First-principles data

formula	space group	system	method	remark	result
ilmenite CdSnO3	R-3	+2% uniaxial strain along [11-20], other dimensions held	LDA	-	E_strained − E_unstrained 4.376 meV per atom; longitudinal stress in uniaxial tension (+) or compression (−) 5.413 GPa
Mo	Im-3m	+1.2% uniaxial strain along [001]	spline MEAM (force field)	-	E_strained − E_unstrained 2.455 meV per atom; longitudinal stress in uniaxial tension (+) or compression (−) 4.107 GPa
B19 WIr	Pmma	+3.38% shear strain between [001] and [100]	CHGNet 0.3.0 (machine-learned potential)	-	E_strained − E_unstrained 1.902 meV per atom; shear stress 1.078 GPa
TaW₄MoN₆	P6̄m2	+3% biaxial strain in the (11-20) plane	PET-MAD-S 1.6 (machine-learned potential)	-	E_strained − E_unstrained 32.03 meV per atom; half-trace of the in-plane stress tensor (compression negative) 16.17 GPa
La2AsN	P4/mmm	-1.2% uniaxial strain along [110]	SevenNet-0 (machine-learned potential)	-	E_strained − E_unstrained 1.589 meV per atom; longitudinal stress in uniaxial tension (+) or compression (−) -1.767 GPa
GaAl₅P₅As	P3m1	-3.6% biaxial strain in the (0001) plane	PET-OMAD-S (machine-learned potential)	-	E_strained − E_unstrained 30.39 meV per atom; half-trace of the in-plane stress tensor (compression negative) -6.779 GPa
Fe₁₃Ge₃	Pm3̄m	+3% uniaxial strain along [111]	HSE06	doubtful	E_strained − E_unstrained 2.990 meV per atom; longitudinal stress in uniaxial tension (+) or compression (−) 2.752 GPa
alpha-Ga₄GeO₈	-	-1.5% uniaxial strain along [010]	r²SCAN	-	E_strained − E_unstrained 2.541 meV per atom; longitudinal stress in uniaxial tension (+) or compression (−) -4.781 GPa
Hf₂NiSi₂	C2/m	+2.4% biaxial strain in the (001) plane, other dimensions held	r²SCAN	doubtful	E_strained − E_unstrained 20.76 meV per atom
rock salt KBr	-	+3% uniaxial strain along [111]	r²SCAN	-	E_strained − E_unstrained 1.183 meV per atom; longitudinal stress in uniaxial tension (+) or compression (−) 0.463 GPa
Ag2ZnSiO4	Pc	-1.6% biaxial strain in the (001) plane	r²SCAN	-	E_strained − E_unstrained 2.397 meV per atom; half-trace of the in-plane stress tensor (compression negative) -1.681 GPa
Fe₂CoNiGe₈	Immm	+1.6% biaxial strain in the (010) plane	SevenNet-0 (machine-learned potential)	-	E_strained − E_unstrained 5.139 meV per atom; half-trace of the in-plane stress tensor (compression negative) 2.946 GPa
beta-HgS	F-43m	-3.6% uniaxial strain along [111], other dimensions held	WC	-	E_strained − E_unstrained 9.785 meV per atom; longitudinal stress in uniaxial tension (+) or compression (−) -3.265 GPa
paraelectric LiTaO₃	-	+6.75% shear strain between [0001] and [1-100]	PBEsol	-	E_strained − E_unstrained 16.86 meV per atom; shear stress 7.550 GPa
YPd₄Cu₂Si	R3̄m	+1.5% biaxial strain in the (0001) plane	r²SCAN	doubtful	E_strained − E_unstrained 4.625 meV per atom
Ag3AuHg2O8	P-1	+2% uniaxial strain along [100]	PBEsol	-	E_strained − E_unstrained 1.308 meV per atom; longitudinal stress in uniaxial tension (+) or compression (−) 1.766 GPa
CoAl₂SO₈	Cmmm	+1.6% biaxial strain in the (001) plane, other dimensions held	PET-OMat-S (machine-learned potential)	-	E_strained − E_unstrained 5.403 meV per atom; half-trace of the in-plane stress tensor (compression negative) 5.958 GPa
CdClI	P2₁/m	+3.6% uniaxial strain along [001], other dimensions held	rev-vdW-DF2	-	E_strained − E_unstrained 5.229 meV per atom; longitudinal stress in uniaxial tension (+) or compression (−) 1.442 GPa
K₄CuAgSbBi	Cm	+0.5% uniaxial strain along [001]	PET-OMAD-S (machine-learned potential)	-	E_strained − E_unstrained 0.044 meV per atom; longitudinal stress in uniaxial tension (+) or compression (−) 0.088 GPa
Lu₃AlO₆	Cmc2₁	+3.6% biaxial strain in the (100) plane	PBEsol	-	E_strained − E_unstrained 30.68 meV per atom; half-trace of the in-plane stress tensor (compression negative) 10.93 GPa
MgHgPb2As4	I-4	+1% biaxial strain in the (001) plane	TM	-	E_strained − E_unstrained 0.825 meV per atom; half-trace of the in-plane stress tensor (compression negative) 0.459 GPa
Sc2PtCu2	I4/mmm	-0.8% uniaxial strain along [110]	PET-OMat-S (machine-learned potential)	-	E_strained − E_unstrained 0.550 meV per atom; longitudinal stress in uniaxial tension (+) or compression (−) -1.326 GPa
UCo₂Ge₂	I4/mmm	+2.4% biaxial strain in the (001) plane	SevenNet-l3i5 (machine-learned potential)	-	E_strained − E_unstrained 8.253 meV per atom; half-trace of the in-plane stress tensor (compression negative) 3.540 GPa
Ni5In3	Cmmm	+1.6% biaxial strain in the (010) plane	SevenNet-l3i5 (machine-learned potential)	-	E_strained − E_unstrained 3.053 meV per atom; half-trace of the in-plane stress tensor (compression negative) 2.065 GPa